Relaxed structures from a DFT study of the gas-phase abstraction Cu(hfac)(cod) + H → Cu(cyclo[CH2CH2CHCHCH2CHCHCH])(hfac) + H2; cod: 1,5-cyclooctadiene, hfac: hexafluoroacetylacetonate

They can include metastable forms and fragments. Learned potentials proposed many of the starting structures.

A free molecule (13 C, 1 Cu, 6 F, 12 H and 2 O atoms, doublet), relaxed in ωB97X-D3(BJ):
34
pbc="F F F"
Cu 0.683 0.022 0.306
C 1.769 1.367 1.541
H 2.62 0.789 1.919
C 0.745 1.626 2.468
H 0.877 1.238 3.482
C -0.575 2.28 2.127
H -1.192 2.326 3.035
H -0.432 3.321 1.801
C -1.33 1.491 1.072
H -2.032 0.745 1.461
C -1.216 1.585 -0.266
H -1.867 0.928 -0.856
C -0.319 2.484 -1.085
H -0.877 3.393 -1.374
H -0.104 1.951 -2.025
C 1.017 2.889 -0.436
H 0.858 3.672 0.319
H 1.637 3.357 -1.217
C 1.817 1.749 0.178
H 2.727 1.462 -0.359
O 0.023 -1.654 1.163
C -0.356 -2.647 0.501
C -0.37 -2.83 -0.892
H -0.744 -3.77 -1.288
C 0.091 -1.857 -1.794
O 0.563 -0.722 -1.558
C 0.016 -2.174 -3.309
F -0.801 -1.293 -3.917
F 1.231 -2.064 -3.87
F -0.447 -3.407 -3.574
C -0.88 -3.801 1.393
F -1.938 -3.382 2.11
F 0.074 -4.192 2.253
F -1.265 -4.881 0.692
